According to r2SCAN+rVV10, a (100)-oriented surface of SrCrMn₂F₈ (space group Cmmm) (slab thickness = 10.5 Å) (remark: not the ground state) has a largest local magnetic moment (spin contribution) of 4.422 μB. According to PBE0, K2NiF4-type barium orthostannate has a calculated widest DOS gap near the Fermi level E_F of 5.187 eV and a calculated ε(lowest unoccupied) − ε(highest occupied) of 5.187 eV. According to PBEsol, neutral V_{Zr} (site 3 of 3) in YZr₅N₆ (space group C2/m) (relative to the pure elements, supercell of 36 atoms) has a ΔE_f of 3.74 eV. According to PBEsol, the (001) surface of YbNi4As2 (space group P42/mnm) (5.5 Å film) has a DOS within ~0.2 eV of E_F of 1.274 states/eV per atom. According to r2SCAN, PdCu₂Au₄ (space group P4/mmm) (remark: doubtful) has a mixing enthalpy with respect to P4/mmm PdAu₆ and P4/mmm PdCu₆ of -62.81 meV/atom. According to PBEsol, Cd_{Co} in CaF2-type cobalt disilicide (on 1 of 16 sublattice sites) has a substitution energy E_sub of 3.82 eV. According to r2SCAN, Ca₂Rh₂Sb (space group C2/c) has a cell volume per atom of 21.9 Å³/atom. According to HSE06, Si_{As} in Ga₄P₃As (space group Cmc2₁) (on 1 of 4 sublattice sites) has a calculated widest DOS gap near the Fermi level E_F of 1.618 eV and a calculated ε(lowest unoccupied) − ε(highest occupied) of 0.000 eV. Experiment gives GaP0.75As0.25 (alloy, F-43m) a band gap of 2.12 eV (300 K, indirect, single-crystal epitaxial film, optical measurement).